Calculated properties

HSE06 predicts that a neutral copper-on-germanium antisite defect in Pt2Cu5Ge (Pbam, #55) (cell size N_atoms = 32) has an electronic DOS in a window of about ±0.4 eV centered on the Fermi energy of 0.224 states/eV per atom.
rSCAN predicts that SrMg2As2 (P-3m1, #164) (remark: doubtful: it includes the strain energy of another functional's geometry) has an enthalpy of formation of -1.16 eV/atom.